| Crystal | System | Method | Remark | 1σ spread of the O K-edge absorption centroid over 31 sites [eV] | Centre of gravity of the oxygen K-edge absorption spectrum in the range 528–548 eV (broadened by 1 eV, calibrated to the experimental ZnO peak), mean for the 3 sites with 2 In and 1 Ga nearest neighbours [eV] | O K-edge XAS centroid (528–548 eV, 1 eV broadening, calibrated to the measured ZnO peak, averaged over the 3 O sites bonded to 2 In, 1 Ga and 1 Zn) [eV] | Mean O K-edge centroid energy for O bonded to 3 In (6 sites, 528–548 eV window, 1 eV broadening, calibrated against the experimental ZnO peak) [eV] | Centre of gravity of the oxygen K-edge absorption spectrum in the range 528–548 eV (broadened by 1 eV, calibrated to the experimental ZnO peak), mean for the 4 sites with 3 In and 1 Ga nearest neighbours [eV] | O K-edge XAS centroid (528–548 eV, 1 eV broadening, calibrated to the measured ZnO peak, averaged over the 3 O sites bonded to 1 In, 1 Ga and 2 Zn) [eV] |
|---|---|---|---|---|---|---|---|---|---|
| amorphous In-Ga-Zn oxide (In:Ga:Zn = 3:1:1) | O atom (of those within 4 Å) whose 1s level changes most at an O vacancy (charge 0) | r2SCAN with half a core hole | such values missed their lab check; a learned potential made the glass; some sites may ionize in a larger cell; some sites aren't minima in HSE06; some sites include a lasting rearrangement of the glass | 0.31 | 538.75 | 538.52 | 538.32 | 538.38 | 538.80 |